vdW-DF-cx gives Sr$_{2}$Pd$_{3}$AuGe$_{4}$ [C222] (remark: doubtful: it includes the strain energy of another functional's geometry) an enthalpy of mixing ΔH$_{mix}$ from the I4/mmm end members SrPd$_{2}$Ge$_{2}$ and SrAu$_{2}$Ge$_{2}$ of -2.160 meV per atom.